Calculated properties

Formula; Symmetry; System; observed; Theory; Remark; Result
YAgSn2Se4; P2/m, no. 10; (10-1) facet, terminated by half a plane of AgSnSe2, with YSnSe2 beneath; -; r²SCAN+rVV10; -; average surface stress (f_xx + f_yy)/2 (positive in tension) -0.3 N/m
Na2CuF4; P21/c, no. 14; (11-1) facet, NaF-terminated, with F, F, NaF and 2 Cu beneath; -; r2SCAN meta-GGA; -; average surface stress (f_xx + f_yy)/2 (positive in tension) 0.0 N/m
Sc3Si5; Fdd2, no. 43; (010) facet, terminated by half a plane of ScSi, with Si beneath; -; r2SCAN meta-GGA; -; "change in distance of the outermost Sc atoms from the slab midplane on relaxation -0.23 angstrom; change in distance of the outermost Si atoms from the slab midplane on relaxation 0.08 angstrom"
Sc2WMn3; C2/m, no. 12; (20-1) facet, terminated by 3 Mn, with Sc beneath; -; r2SCAN meta-GGA; -; work function 4.20 eV
Cu2CdGeTe3S; Cm, no. 8; missing Cd atom (v(Cd)); -; DD-RSH-CAM; -; "(0/1−) charge transition level above the VBM 0.03 eV; (0/1−) charge transition level below the CBM 0.87 eV; (1−/2−) charge transition level above the VBM 0.11 eV; (1−/2−) charge transition level below the CBM 0.79 eV"
AgIn3P2Se2; P-4m2, no. 115; missing Se atom (v(Se)); -; DD-RSH-CAM; -; "(2+/0) charge transition level above the VBM 0.46 eV; (2+/0) charge transition level below the CBM 0.69 eV; (0/1−) charge transition level above the VBM 1.06 eV; (0/1−) charge transition level below the CBM 0.09 eV"
wurtzite AlN; P63mc, no. 186; complex of an O atom occupying a N lattice site and a B atom occupying an Al lattice site (O(N)–B(Al)); -; HSE06 hybrid DFT; -; "association energy (positive if bound) for Fermi level at the valence band maximum 0.31 eV; association energy (positive if bound) for Fermi level in the middle of the gap 0.85 eV; association energy (positive if bound) for Fermi level at the conduction band minimum 1.32 eV; association energy (positive if bound) for neutral defects 1.41 eV"
BaCu2SnS4; P3121, no. 152; missing Ba atom (v(Ba)); -; r²SCAN with HSE06 band edges; further charges may be stable; "(1−/2−) charge transition level above the VBM 0.24 eV; (1−/2−) charge transition level below the CBM 1.36 eV"
Mg2SnGeN4; Pmn21, no. 31; (010) facet, Mg2N2-terminated, with SnGeN beneath; -; r2SCAN meta-GGA; -; "change in distance of the outermost N atoms from the slab midplane on relaxation -0.02 angstrom; change in distance of the outermost Mg atoms from the slab midplane on relaxation -0.20 angstrom"
cubic BaSnO3; -; (110) facet, terminated by half a plane of O, with BaSnO beneath, from the bulk band edges; BaSnO3 (Pm-3m): ionisation energy = 7.01 eV; r2SCAN meta-GGA; -; E_vac − E_VBM 6.78 eV
Cu3TaTeSe3; R3m, no. 160; vacancy-mediated Cu self-diffusion, ion charge: 1, path: the easiest; -; HSE06 on a learned potential's paths; -; migration energy 1.04 eV
monoclinic Gd2O3; C2/m; (100) surface, ending in half a plane of O over GdO, from the bulk band edges; Gd2O3 (Ia-3): electron affinity = 2.5 eV; r2SCAN meta-GGA; -; electron affinity 2.13 eV
BaPO3F; P21/c; (110) surface, ending in F over O and O, from the bulk band edges; -; HSE06 hybrid DFT; -; E_vac − E_VBM 8.02 eV
Ti0.875Hf0.125O2; Pbca, no. 61; configurationally random alloy; -; HSE06 hybrid DFT; -; theoretical E_gap 3.98 eV
Sr2TeF2; I4/mmm; F on Te's site, in the growth that favours it most; -; r²SCAN with HSE06 band edges; -; "energy of formation for net charge +1 with the electron chemical potential at the VBM -1.09 eV; energy of formation for net charge 0 with the electron chemical potential at the VBM 1.13 eV; energy of formation for net charge -1 with the electron chemical potential at the VBM 4.09 eV"
PdSeO4; C2/c, no. 15; (11-1) facet, SeO2-terminated, with O beneath, from the bulk band edges; -; r2SCAN meta-GGA; -; E_vac − E_VBM 7.17 eV
zinc-blende InP; F-43m; P on In's site next to Sn on In's site; -; r2SCAN meta-GGA; -; "(3+/2+) charge transition level above the VBM 0.26 eV; (2+/1+) charge transition level above the VBM 0.44 eV"
Y2CrS4; Pca21, no. 29; (100) facet, S-terminated, with 2 S beneath; -; r2SCAN meta-GGA; -; surface energy γ 0.99 J m-2
Ga7BN8; Cm, no. 8; Ga interstitial (Ga(i)); -; HSE06 hybrid DFT; further charges may be stable; emission linewidth at 300 K for hole capture by the +2 charge state 0.82 eV
RuGa3; P42/mnm, no. 136; (001) facet, RuGa-terminated, with Ga beneath; -; r2SCAN meta-GGA; -; work function 4.39 eV
zinc blende Si0.5Ge0.5; -; complex of a missing Ge atom and an As atom occupying a Si lattice site (v(Ge)–As(Si)), ordered alloy structure; -; HSE06 hybrid DFT; "As_Si–v_Ge(-2) can rearrange into a lower defect; v_Ge(-3) can rearrange into a lower defect"; association energy (positive if bound) for Fermi level at the conduction band minimum 1.75 eV
delafossite AgAlO2; R-3m, no. 166; Fe atom occupying an Al lattice site (Fe(Al)); -; r²SCAN with HSE06 band edges; -; "no. of unpaired electrons for defect charge +1 2; no. of unpaired electrons for defect charge 0 5; no. of unpaired electrons for defect charge -1 4"
Ag3Cu3P2S8; P1; Cd on Ag's site, site 1a at 0.01 0.47 0.74, in the growth that favours it most; -; r²SCAN with HSE06 band edges; further charges may be stable; "energy of formation for net charge +1 with the electron chemical potential at the VBM -0.21 eV; energy of formation for net charge 0 with the electron chemical potential at the VBM 1.74 eV; energy of formation for net charge -1 with the electron chemical potential at the VBM 3.61 eV"
Y4GeO8; Pnma, no. 62; Mg atom occupying an Y lattice site (Mg(Y)), crystallographic site 8d, x/a = 0.1, y/b = 0.01, z/c = 0.53; -; r²SCAN with HSE06 band edges; -; "(2+/1+) charge transition level above the VBM 0.84 eV; (2+/1+) charge transition level below the CBM 4.17 eV; (1+/1−) charge transition level above the VBM 1.29 eV; (1+/1−) charge transition level below the CBM 3.72 eV"